{"compound": "P on Si's site with added H near the interface of nitrided SiO2 on the polar faces of 4H-SiC", "system": "5.8 Å into the 4H-SiC from interface 1, the Si face, (0001), of 4H-SiC against nitrided SiO2", "method": "r2SCAN", "remark": "one site in one model; the passivant doesn't stay bonded at the defect; not checked against measurements", "Eb (positive = bound) vs. H_i at 4.9 Å depth in 4H-SiC, EF = E_VBM of 4H-SiC [eV]": -0.37}